Calculated properties

Crystal; Symmetry; Theory; Formation enthalpy [eV atom⁻¹]
orthorhombic CuF8Ni2Sr; Cmmm, no. 65; r²SCAN+U; -2.60
rhombohedral CaNi2Sb; R-3m, no. 166; r2SCAN; -0.42
LaTh3Se4; Cmmm; r²SCAN+rVV10; -1.86
trigonal Br9Cs3MgPb2; P-3m1, no. 164; r²SCAN+rVV10; -1.60
tetragonal As5Ca8I; I-4, no. 82; r²SCAN+rVV10; -1.46
orthorhombic CaCuTe3Y; Cmcm, no. 63; r²SCAN+rVV10; -1.34
monoclinic Bi2Li3PuS6; C2/m, no. 12; r2SCAN; -1.20
tetragonal AuNi3Pt2; P4/mmm, no. 123; r2SCAN; -0.04
Na2MgZnBi2; Ibam; r²SCAN+rVV10; -0.39
orthorhombic Ag2F2O6Se2Zr; Cmce, no. 64; r2SCAN; -1.67
monoclinic CdInLiSe3; Cm, no. 8; r²SCAN+rVV10; -0.92
Tl3MoBr7; Cm; r²SCAN+U+rVV10; -0.82
tetragonal Ag2Ca2La; P4/mbm, no. 127; r2SCAN; -0.22
KGaH2; Pnma; r2SCAN; -0.31
orthorhombic BiInO3; Pcca, no. 54; r2SCAN; -1.50
trigonal Ba2O9Rb14; P-3, no. 147; r²SCAN+rVV10; -1.39
rhombohedral CsF8K3Rb4; R-3m, no. 166; r2SCAN; -2.87
monoclinic I5Rb3Tl2; C2/m, no. 12; r²SCAN+rVV10; -1.30
CH2N5Rb; Pnma; r²SCAN+rVV10; -0.22
rhombohedral Sb2ScY; R-3m, no. 166; r²SCAN+rVV10; -1.26
tetragonal CuPt9Ti2; P4/mmm, no. 123; r2SCAN; -0.69
orthorhombic InYZr2; Cmcm, no. 63; r2SCAN; -0.30
rhombohedral Au6Zn; R-3m, no. 166; r2SCAN; -0.04
orthorhombic La2O4Sr; Cmcm, no. 63; r2SCAN; -3.40
G-phase Ni16Sc6Si7; -; r2SCAN; -0.77
monoclinic K2Ni(CO3)2·4H2O; P2_1/c, no. 14; r²SCAN+U+rVV10; -1.43
monoclinic AcK2NpSe4; P2/m, no. 10; r²SCAN+rVV10; -1.94
K3PuF6; P21/c; r2SCAN; -3.42
Tb2Au2Sn; P4/mbm; r2SCAN; -0.94
tetragonal Nb2Se8Te; I422, no. 97; r²SCAN+rVV10; -0.58
BaIr2GeB; I4mm; r2SCAN; -0.63
Cs3Ac3PuO8; R-3m; r2SCAN; -2.88